formula, method, remark, result
individual Zr atom on a free-standing 1H-MoTe2 monolayer in which O occupies one Te site of the upper Te plane, r²SCAN+rVV10, "not checked against measurements; a trap on the path costs more to leave; from below, a trap on the path costs more to leave; assumes that the spin changes freely", "through-sheet diffusion barrier from above, starting at the landing site 2.25 eV; crossing barrier from the lower face to the upper face, with the landed adatom as initial state 0.38 eV"
one V atom on a substrate-free 1T-TiS2 single layer with an isolated S vacancy in the upper atomic plane of S, RPBE on r²SCAN+rVV10 geometries, not checked against measurements; a trap on the path costs more to leave; assumes that the spin changes freely, "through-sheet diffusion barrier from above, starting at the landing site 0.64 eV; crossing barrier from the lower face to the upper face, with the landed adatom as initial state 1.18 eV"
one Br atom on a free-standing trigonal prismatic (1H) MoS2 monolayer with one top-plane S atom removed, HSE06-D3(BJ) on r²SCAN+rVV10 geometries, "r2SCAN+rVV10 missed the one such barrier measured; bonds of the sheet break open; the atom probably desorbs more easily than it passes; partly strain, at r2SCAN+rVV10's lattice constant", "barrier for passage through the layer for an atom arriving from above, measured from where it lands 8.15 eV; below-to-above crossing barrier from the landing site 5.82 eV"
one Nb atom on free-standing monolayer 1H-WS2 with two neighbouring S vacancies in the upper face, RPBE on r²SCAN+rVV10 geometries, "not checked against measurements; from below, a trap on the path costs more to leave", "through-sheet diffusion barrier from above, starting at the landing site 4.02 eV; crossing barrier from the lower face to the upper face, with the landed adatom as initial state 0.86 eV"
"isolated Cr atom on suspended defect-free single-layer 2H-WSe2, strained 6% biaxially in tension", r²SCAN+rVV10, not checked against measurements; the top is a crossing of two electronic states; a trap on the path costs more to leave, through-sheet diffusion barrier from where the atom lands 0.87 eV
"single Ca atom on free-standing monolayer 1H-MoSe2 with a V_MoSe3 vacancy complex (one Mo and three neighbouring Se, cut from the upper face)", r²SCAN+rVV10, not checked against measurements; the saddle is unconfirmed; leaving the opening costs more, "through-sheet diffusion barrier from above, starting at the landing site 0.89 eV; crossing barrier from the lower face to the upper face, with the landed adatom as initial state 0.72 eV"
individual Fe atom on a free-standing 1H-WS2 monolayer in which O occupies one S site of the upper S plane, r²SCAN+rVV10, not checked against measurements; the path crosses beside the opening; assumes that the spin changes freely, "through-sheet diffusion barrier from above, starting at the landing site 2.38 eV; crossing barrier from the lower face to the upper face, with the landed adatom as initial state 2.47 eV"
single Ca adatom on a free-standing pristine 1T-ZrS2 monolayer, RPBE on r²SCAN+rVV10 geometries, not checked against measurements; may not be converged; assumes that the spin changes freely, through-sheet diffusion barrier from where the atom lands 4.29 eV
"single Cd atom on free-standing monolayer 1H-MoSe2 with a V_MoSe3 vacancy complex (one Mo and three neighbouring Se, cut from the upper face)", r²SCAN+rVV10, not checked against measurements; leaving the opening costs more, "through-sheet diffusion barrier from above, starting at the landing site 0.28 eV; crossing barrier from the lower face to the upper face, with the landed adatom as initial state 0.17 eV"